{"compound": "Cu3NbTe4", "space_group": "I-42m", "method": "r²SCAN+rVV10", "total magnetic moment per atom [μ_B/atom]": 0.00}
{"compound": "BaSrBiInO6", "space_group": "#216", "method": "B3LYP", "total magnetic moment per atom [μ_B/atom]": 0.00}
{"compound": "B19 TiPd", "method": "r2SCAN meta-GGA", "remark": "the magnetic order is undecided", "total magnetic moment per atom [μ_B/atom]": 0.00}
{"compound": "HfIr2", "space_group": "#141", "method": "DFT (PBEsol)", "total magnetic moment per atom [μ_B/atom]": 0.00}
{"compound": "K2Mo2O7", "space_group": "#2", "method": "r²SCAN+rVV10", "total magnetic moment per atom [μ_B/atom]": 0.00}
{"compound": "Ca2Bi10O17", "space_group": "#1", "method": "r²SCAN+rVV10", "total magnetic moment per atom [μ_B/atom]": 0.00}
{"compound": "WAg8Ge7Si8P24", "space_group": "#8", "method": "r²SCANh", "remark": "the magnetic order is undecided", "total magnetic moment per atom [μ_B/atom]": 0.00}
{"compound": "Rb2TiBr4F2", "space_group": "#139", "method": "HSE06+D3", "total magnetic moment per atom [μ_B/atom]": 0.00}
{"compound": "YBi7Ge6O24", "space_group": "#146", "method": "r²SCANh", "total magnetic moment per atom [μ_B/atom]": 0.00}
{"compound": "TiNbRe2", "space_group": "#225", "method": "r2SCAN meta-GGA", "total magnetic moment per atom [μ_B/atom]": 0.00}
{"compound": "BaRh3Si2", "space_group": "Imma", "method": "r2SCAN meta-GGA", "total magnetic moment per atom [μ_B/atom]": 0.00}
{"compound": "Sc2BiTe", "space_group": "#166", "method": "r²SCAN+rVV10", "total magnetic moment per atom [μ_B/atom]": 0.00}
{"compound": "K2AuSb", "space_group": "#63", "method": "r²SCAN+rVV10", "total magnetic moment per atom [μ_B/atom]": 0.00}
{"compound": "Pd5InSe", "space_group": "#123", "method": "r2SCAN meta-GGA", "total magnetic moment per atom [μ_B/atom]": 0.00}
{"compound": "LiAg7Au8F32", "space_group": "#97", "method": "PBE0", "total magnetic moment per atom [μ_B/atom]": 0.00}
{"compound": "Ca4Os6O19", "space_group": "#197", "method": "r2SCAN meta-GGA", "total magnetic moment per atom [μ_B/atom]": 0.00}
{"compound": "CaLa2S4", "space_group": "#122", "method": "r²SCAN+rVV10", "total magnetic moment per atom [μ_B/atom]": 0.00}
{"compound": "Sc2Pd3Sn", "space_group": "#164", "method": "r2SCAN meta-GGA", "total magnetic moment per atom [μ_B/atom]": 0.00}
{"compound": "GaHf3N2", "space_group": "#194", "method": "DFT (PBEsol)", "total magnetic moment per atom [μ_B/atom]": 0.00}
{"compound": "Cu2SnSeS2", "space_group": "#36", "method": "HSE06+D3", "total magnetic moment per atom [μ_B/atom]": 0.00}
{"compound": "chalcopyrite LiGaSe2", "method": "r²SCAN+rVV10", "total magnetic moment per atom [μ_B/atom]": 0.00}
{"compound": "CdMoTeO6", "space_group": "#113", "method": "r²SCAN+U+rVV10", "total magnetic moment per atom [μ_B/atom]": 0.00}
{"compound": "CaTeO3", "space_group": "#4", "method": "r²SCAN+rVV10", "total magnetic moment per atom [μ_B/atom]": 0.00}
{"compound": "Pt11CuGe24", "space_group": "#10", "method": "r2SCAN meta-GGA", "total magnetic moment per atom [μ_B/atom]": 0.00}
{"compound": "Sr16GeV7O32", "space_group": "#2", "method": "r²SCAN+U", "remark": "the magnetic order is undecided", "total magnetic moment per atom [μ_B/atom]": 0.02}
{"compound": "LiDy4Se5", "space_group": "#87", "method": "r2SCAN meta-GGA", "remark": "4f moments left out", "total magnetic moment per atom [μ_B/atom]": 0.00}
{"compound": "Hf5Zn3", "space_group": "P4/mmm", "method": "r2SCAN meta-GGA", "total magnetic moment per atom [μ_B/atom]": 0.00}
{"compound": "Dy3Mn2Co7", "space_group": "#166", "method": "r2SCAN meta-GGA", "remark": "4f moments left out", "total magnetic moment per atom [μ_B/atom]": 1.29}
{"compound": "ZrCuSi", "space_group": "#62", "method": "r2SCAN meta-GGA", "total magnetic moment per atom [μ_B/atom]": 0.00}
{"compound": "Hf2CuAl3", "space_group": "R-3m", "method": "r2SCAN meta-GGA", "remark": "the magnetic order is undecided", "total magnetic moment per atom [μ_B/atom]": 0.10}
{"compound": "Zr15TaO32", "space_group": "#23", "method": "r2SCAN meta-GGA", "remark": "the magnetic order is undecided", "total magnetic moment per atom [μ_B/atom]": 0.02}
{"compound": "Ga7AlNb8O32", "space_group": "#8", "method": "r²SCANh", "total magnetic moment per atom [μ_B/atom]": 0.00}